Compound; System; Method; Remark; Conduction band minimum below the vacuum level [eV]
InGaS2; atomically thin sheet; HSE06@PBE; doubtful; 4.27
gallium telluride; atomically thin sheet, at the lattice parameters of GaSe; PBEsol; -; 3.71
As4S3Te3; atomically thin sheet; PBE; -; 4.67
ZrS2; sheet, on the lattice of ZrSe2; PBE; -; 5.86
germanium selenide; atomically thin sheet; PW91; -; 3.46
NiClI; sheet; PBE; doubtful; 4.42
Ga4Se3S; sheet; PBEsol; doubtful; 3.96
BiSb3Te6; atomically thin sheet, under an in-plane biaxial strain of +1%; PBEsol; -; 4.50